DFT results

Ca2ZnSb2 [C2/m] was studied in DFT-HSE06, where its theoretical Eg^dir equals 0.293 eV.
Within DSH, 8H-ZnS is found to have a theoretical Eg^dir of 3.827 eV. In the lab, ZnS (P63mc) shows a band gap of 3.83 eV (8H).
Sb2Se2Te [No. 160] (+2.25% [11-20]/[1-100] shear strain) was studied in B1WC, where its theoretical Eg^dir equals 0.844 eV.
Within HSE06+D3, SO2 [P21] is found to have a theoretical Eg^dir of 4.945 eV.